{"compound": "Ba2YTaO6", "space_group": "I4/m", "system": "(100) surface, 8.9 Å film", "method": "r2SCAN", "surface energy per unit area [J/m^2]": 1.25}
{"compound": "Mg₂Nb₂O₇ (110) surface", "space_group": "C2/m", "system": "slab thickness = 5.2 Å", "method": "HSEsol", "electron affinity (EA) [eV]": 3.06}
{"compound": "K₂LaReN₄", "space_group": "I4̄", "method": "HSE06", "formation enthalpy [eV per atom]": -0.59}
{"compound": "NbV₂Mo", "space_group": "P4/mmm", "system": "neutral vacant molybdenum site, 32-atom cell, μi = μi(pure element)", "method": "PET-OMat-S (machine-learned potential)", "formation energy [eV]": 3.27}
{"compound": "WRu₁₂", "space_group": "Im3̄", "method": "r2SCAN", "electronic density of states near the Fermi level (within about 0.4 eV) [states/eV per atom]": 1.089}
{"compound": "MnAu₆Ag₂", "space_group": "C2/m", "method": "PET-OMat-S (machine-learned potential)", "remark": "without LO-TO splitting", "highest optical phonon frequency at Γ [cm⁻¹]": 149}
{"compound": "IrIn₅ (100) surface", "space_group": "I4/mcm", "system": "slab thickness = 3.5 Å", "method": "BEEF-vdW", "remark": "doubtful: it includes the strain energy of another functional's geometry", "surface energy per unit area [J/m^2]": 0.58}
{"compound": "MgScCuZn", "space_group": "F-43m", "system": "(110) surface, 6.8 Å film", "method": "r2SCAN", "surface energy per unit area [J/m^2]": 1.34}
{"compound": "V₄GeSiN₂ (112̄0) surface", "space_group": "P6̄m2", "system": "slab thickness = 4.4 Å", "method": "PBEsol", "electronic density of states near the Fermi level (within about 0.2 eV) [states/eV per atom]": 0.896}
{"compound": "SrRh₂Zn", "system": "(112̄0) surface slab, roughly 11 angstroms thick, using the ordered phase's crystallographic axes, outermost rhodium atoms replaced by iridium", "method": "PBEsol", "average nearest-neighbor distance ⟨dNN⟩ [angstrom]": 2.577, "thickness d from the bottommost to the topmost atom [angstrom]": 9.049, "separation between a replacement atom and the closest atom in the rest of the thin film [angstrom]": 2.468}
{"compound": "ordered PbS₀.₆₂₅Se₀.₃₇₅", "space_group": "Cm", "system": "antimony on the selenium site (site 3 of 3), 11.1% Sb doping", "method": "r2SCAN", "lattice parameter a [angstrom]": 18.67, "b-axis lattice constant [angstrom]": 4.286, "unit-cell parameter c [angstrom]": 14.19, "average distance from the impurity site to the 6 nearest atoms [angstrom]": 3.078, "volumetric strain based on volume per atom [%]": 0.175}
{"compound": "Co₂PtNi₂Al₃", "space_group": "Cmmm", "system": "neutral vacant cobalt site, 32-atom simulation cell", "method": "r2SCAN", "electronic density of states near the Fermi level (within about 0.4 eV) [states/eV per atom]": 0.541, "spin polarization P close to the Fermi level [%]": -28.06, "total spin moment per cell [Bohr magnetons]": 9.28, "maximum local spin moment [Bohr magnetons]": 1.358}